First-principles data

Within transition-state theory on rev-vdW-DF2//r²SCAN+rVV10, the reaction Hacac → C5H7O2* + H* (by C-H scission; Hacac = acetylacetone (enol)) on amorphous RuO₂ film on Ru(0001) bearing 3.8 OH/nm² (model of the native oxide on Ru) (supercell area 1.57 nm², p_gas = 10 Pa) (remark: this method missed its lab check on sticking probabilities; a structure isn't fully relaxed; its electronic state is in doubt; one patch of a glass that a learned potential made; the path was followed in a higher electronic state; the product can fall back, so it assumes a further step that takes 1 s; with estimated vibrations) is found to have a log10 of the net rate per site in s⁻¹, ignoring competing reactions (150 °C) of -6.9, a log10 of the net rate per site in s⁻¹, ignoring competing reactions (250 °C) of -8.4, a log10 of the net rate per site in s⁻¹, ignoring competing reactions (350 °C) of -9.4 and a log10 of the net rate per site in s⁻¹, ignoring competing reactions (450 °C) of -10.2.

CO(ads) on HfN(100), mixed Hf–N termination (1.03 nm² of surface per periodic cell) was studied in optB88-vdW//rev-vdW-DF2 (remark: not checked against measurements), where its mean adsorption energy per adsorbate (negative if bound) (1.0 per nm²) equals -1.19 eV, its mean adsorption energy per adsorbate (negative if bound) (3.9 per nm²) equals -1.20 eV, its mean adsorption energy per adsorbate (negative if bound) (5.8 per nm²) equals -1.20 eV, its mean adsorption energy per adsorbate (negative if bound) (7.8 per nm²) equals -1.20 eV, its mean adsorption energy per adsorbate (negative if bound) (9.7 per nm²) equals -1.19 eV and its mean adsorption energy per adsorbate (negative if bound) (10.7 per nm²) equals -1.09 eV.

Ruᵢ in monoclinic HfO₂ in P2₁/c, #14 (charge 0, atom: O with 1 Ru at 2.08 Å and 3 Hf at 2.08 to 2.21 Å, 2.1 Å from the defect) was studied in r²SCAN ΔSCF (remark: such values missed their lab check), where its core-level O 1s binding-energy shift (relative to the same site in the perfect crystal) equals 0.45 eV, its core-level O 1s binding-energy shift (relative to the mean over O's sites in the perfect crystal) equals 0.21 eV, its initial-state part of the O 1s shift (relative to the same site in the perfect crystal) equals 0.66 eV and its final-state (screening) part of the O 1s shift (relative to the same site in the perfect crystal) equals -0.21 eV.

Within r²SCAN, O-vacancy defect near the interface of an amorphous HfO₂ film on amorphous Al₂O₃ (interface 2, depth 0.5 Å into a-HfO₂, CN(Al) = 1, CN(Hf) = 3, Fermi energy at the a-HfO₂ VBM, molecular O₂ as reference) (remark: one site in one model; not checked against measurements) is found to have a formation energy (charge +1) of 3.60 eV, a formation energy (charge 0) of 6.33 eV and a formation energy (charge -1) of 10.24 eV.

the reaction AlH3(N(CH3)3)* → AlH2(N(CH3)3)* + H* on Al-terminated θ-CuAl2(001) precovered with 21.9 Cu per nm² (1.46 nm² of surface per periodic cell) was studied in RPBE//rev-vdW-DF2 (remark: the surface itself rearranges; the layer rearranges into a lower form than its reference; an adsorbed state may be short-lived; it may split as it lands; the layer has a lower arrangement that the search missed; the barrier may be far too high, as the path may not begin at the reactant's lowest pose; counts from the reactant's rearranged layer; the top may be too high, as its layer is in a higher form than the reactant's; the layer is metastable), where its activation barrier from the adsorbed reactant equals 1.09 eV.

Within RPBE, a pseudomorphic V overlayer on clean cubic TaN(100) (remark: the same calculation in r2SCAN+rVV10 missed its lab check on wetting; depends on the slab's thickness, as the crystal is unstable; a soft, vacancy-free slab, unlike the real crystal; the slab's layers can slide, which moves energies by 0.2 eV) is found to have an energy per atom to add monolayer 1 from the unstrained bulk metal (negative if it wets) of 0.56 eV, an energy per atom to add monolayer 2 from the unstrained bulk metal of -0.50 eV, a change in surface energy from the first monolayer, against the bulk metal of 0.93 J/m² and a binding energy per atom of the first monolayer against free atoms (positive if bound) of 4.28 eV.

Within RPBE on r²SCAN geometries, Ag solute in TiB₂ in P6/mmm, #191 (chemical potentials bounded by the elemental phases or spontaneous vacancy formation, competing compounds not considered) (remark: not checked against measurements; may not be converged with the cell's size; this route is in doubt) is found to have an equilibrium activation energy of diffusion as an interstitial, from its most stable site (Ti-rich) of 7.82 eV and an equilibrium activation energy of diffusion as an interstitial, from its most stable site (B-rich) of 10.04 eV.

Within rev-vdW-DF2, ring opening of adsorbed cyclo[C(CHC)CHCHCHCH] to CHCHCHCHCCHC* on Ru(101̄1) is found to have a C-C distance in the transition state (breaking bond) of 1.87 Å, a magnitude of the transition state's imaginary frequency (rigid slab) of 474 cm-1, a net Bader charge on the adsorbate in the transition state of -1.16 e and a zero-point correction to the forward barrier of -0.12 eV.

Within r²SCAN, O diffusion along the coincidence interface of Cu(111) with Ta-terminated WC-type TaN(0001) (4:3 coincidence cell, rotation angle 30°, TaN strained by -0.6% and -0.6%) (remark: this method missed its lab check; an idealized interface) is found to have a migration barrier of the interstitial O (along [-101]) of 1.56 eV and a migration barrier of the interstitial O (along [1-21]) of 1.56 eV.

A C atom (in C9H24HfN3; bonded to 2 H, N and C; one of 3 alike) of the adsorbed product of the step Hf(NEtMe)4 → Hf(NEtMe)3* + NEtMe* on clean TiN(100) surface (adsorbed at an areal density of 0.86/nm²) was studied in r²SCAN on r²SCAN+rVV10 geometries (remark: the product may have lower forms; the hole is probably overscreened in this small cell), where its Bader charge of C (with the core hole, counting its charge) equals -0.75 e and its adsorbate's gain of Bader electrons with the core hole (which overstates the charge transfer) equals 0.66.

An In atom (bonded to 6 O; 3.92 Å from the defect) (the lower in coupling of 2 such) at an O vacancy holding one H (charge +1; as H on metal; the missing O was bonded to 2 In and 1 Ga; nearest metals Ga at 1.8 Å, In at 2.0 Å, In at 2.4 Å, Zn at 3.2 Å and Zn at 3.3 Å) in melt-quenched amorphous InGaZnO₄ (quench rate 3 K/ps) was studied in LAK on r²SCAN geometries (remark: such values missed their lab check, which had only other elements; a learned potential made the glass), where its quadrupole coupling C_Q of ¹¹⁵In equals -208 MHz.

Within transition-state theory on HSE06-D3(BJ)//r²SCAN+rVV10, the reaction GeH3SiH3(g) → GeH2SiH3* + H* (dissociative adsorption) at two bonded surface atoms (bare Si and bare Si) on otherwise H-covered Si(110) (1.25 nm² cell) (remark: r2SCAN+rVV10 missed its lab check on barriers) is found to have a log10 of the rate of crossing the barrier in s⁻¹ (from the gas at 1 Torr, per free site, 400 °C) of 3.2, a log10 of the rate of crossing the barrier in s⁻¹ (from the gas at 1 Torr, per free site, 600 °C) of 2.8, a log10 of the rate of crossing the barrier in s⁻¹ (from the gas at 1 Torr, per free site, 800 °C) of 2.6, a log10 of the rate of crossing the barrier in s⁻¹ (from the gas at 1 Torr, per free site, 1000 °C) of 2.5, a log10 of the rate constant of crossing the barrier in s⁻¹ (from the adsorbed state, 400 °C) of 9.9 and a log10 of the rate constant of crossing the barrier in s⁻¹ (from the adsorbed state, 600 °C) of 10.5.

fcc Ir asymmetric Σ75 grain boundary (3 4̄ 0)/(2 1̄1 10) (52.2°) with interstitial C (position 19 in the MLIP stability order of 160 sites (most stable = 1), coverage of 0.9 solute atoms per nm²) was studied in r²SCAN (remark: not checked against measurements), where its segregation energy from its most stable site in bulk Ir (negative if bound) equals -1.45 eV.

Within ωB97M-V//ωB97X-D3(BJ), gaseous S(OiPr) (name: isopropoxosulfur) (remark: not checked against measurements) is found to have an adiabatic electron affinity of 1.64 eV.

Within HSE06 (relaxed in HSE06), substitutional N on the O site in amorphous In-Zn-O (In:Zn = 1:5) (on a host O site, original nearest neighbours Zn (2.00 Å), Zn (2.11 Å), In (2.15 Å) and In (2.21 Å)) (remark: a learned potential made the glass; not checked against measurements, and a related check on crystals missed; one site in one model) is found to have a transition level below conduction band (+1/0) of 0.27 eV, a transition level below conduction band (0/-1) of 0.52 eV, a transition level above valence band (+1/-1) of 1.82 eV, a transition level above valence band (+1/0) of 1.95 eV and a transition level above valence band (0/-1) of 1.70 eV.

the gas-phase reaction Si(CH3)3(OCH3) + Si(OOH)(OSiH3)3 → Si(CH3)3(OOSi(OSiH3)3) + CH3OH (second reactant: a molecular model of a hydroperoxide; surface modeled: silica) was studied in PBE0-D3(BJ)//ωB97X-D3(BJ) (remark: not checked against measurements), where its activation enthalpy at 298 K (from separated reactants, singlet path) equals 81.9 kJ/mol.

Within ωB97M-V//ωB97X-D3(BJ), the dissociation of GaO₂⁻ into GaO and O⁻ in the gas phase (remark: not checked against measurements) is found to have a dissociation energy at 0 K of 5.47 eV.

The (Hf_Si + V_N) complex in beta-Si₃N₄ (charge +1, on the N site with 3 Si at 1.73 Å, atom: Hf with 4 N at 1.98 to 2.67 Å, part of the defect) was studied in r²SCAN (remark: the vacancy's electrons may be shared out unevenly), where its Bader charge of Hf (ground state) equals 2.18 e.

A B atom (in B2H5; bonded to 4 H and B) of the adsorbed product of the step O-H* + B2H6 → O-B2H5* + H2 on α-cristobalite SiO2(101) with 4.9 single silanols per nm² (coverage 0.61 per nm²) was studied in r²SCAN ΔSCF on r²SCAN+rVV10 geometries (remark: not checked against measurements; the product may have lower forms), where its core-level B 1s binding-energy shift (relative to B bonded to 4 H and B in gaseous B2H6) equals -1.25 eV, its initial-state part of the B 1s shift (relative to B bonded to 4 H and B in gaseous B2H6) equals -0.19 eV and its final-state (screening) part of the B 1s shift (relative to B bonded to 4 H and B in gaseous B2H6) equals -1.06 eV.

the gas-phase proton-transfer reaction NbBr₅ + HI → NbBr₄I + HBr was studied in transition-state theory with Eckart tunneling on r²SCAN-D4//ωB97X-D3(BJ) (remark: the same calculation in ωB97M-V missed its lab check on rates), where its log10 of the rate constant in cm³ molecule⁻¹ s⁻¹ (100 °C, high-pressure limit) equals -15.9, its log10 of the rate constant in cm³ molecule⁻¹ s⁻¹ (200 °C, high-pressure limit) equals -15.4, its log10 of the rate constant in cm³ molecule⁻¹ s⁻¹ (300 °C, high-pressure limit) equals -15.0 and its log10 of the rate constant in cm³ molecule⁻¹ s⁻¹ (400 °C, high-pressure limit) equals -14.7.

monoclinic P21/c Hf₀.₅Zr₀.₅O₂ with 6.25% cation-site Al doping and 1.56% of O sites vacant for charge compensation (-1% biaxial strain relative to the polar phase's (111) plane, lowest-energy orientation for this phase, one Hf₁₅Zr₁₅Al₂O₆₃ SQS cell) was studied in r²SCAN+rVV10 (remark: the monoclinic phase is strongly distorted), where its volume per cation site equals 34.32 Å³ and its mean in-plane stress (positive if tensile) equals 0.6 GPa.

Within scalar-relativistic PBE0, an isolated S⁰–Re⁰ atom pair (head-on impact, CM-frame energies, lowest electronic state obtained) (remark: not checked against measurements; lacks spin-orbit coupling, which matters here) is found to have a distance of closest approach (at 1 eV) of 1.661 Å, a distance of closest approach (at 3 eV) of 1.604 Å, a distance of closest approach (at 10 eV) of 1.476 Å, a distance of closest approach (at 30 eV) of 1.295 Å and a distance of closest approach (at 100 eV) of 1.047 Å.

Within LAK, an O vacancy in a stack of amorphous HfO2 and amorphous SiO2 between TiN(001) electrodes with 1.7 more O per nm² (4.5 Å from the electrode's outer plane at interface 1 (with the amorphous HfO2), in the amorphous HfO2, at a site bonded to 3 Hf, 8.6×10¹³ per cm²) (remark: one site in one model; only metastable here; not checked against measurements) is found to have a formation energy at the electrode's Fermi level (against O2 molecules) of 6.75 eV, a scavenging energy to move this site's O into the electrode (negative if favourable) (between the electrode's inner atoms) of 8.48 eV, a scavenging energy to move this site's O into the electrode (negative if favourable) (in a vacancy of N that the electrode already has) of 2.26 eV and an energy to move this site's O to the nearer interface (negative if favourable) of 1.74 eV.

Within harmonic transition-state theory on r²SCAN+rVV10//rev-vdW-DF2, the step Al(N(CH₃)₂)Cl₂* → AlCl₂* + N(CH₃)₂* on the Al/Co-terminated CoAl(110) surface (remark: the same calculation in rev-vdW-DF2 missed its lab check on barriers; the slab's lower magnetic state isn't used) is found to have a log10 of the forward rate constant in s⁻¹ (200 °C) of 9.3, a log10 of the forward rate constant in s⁻¹ (300 °C) of 9.9, a log10 of the forward rate constant in s⁻¹ (400 °C) of 10.3, a log10 of the backward rate constant in s⁻¹ (300 °C, per site at unit coverages) of 9.8 and a log10 of the reaction probability per collision from the gas (300 °C) of 0.0.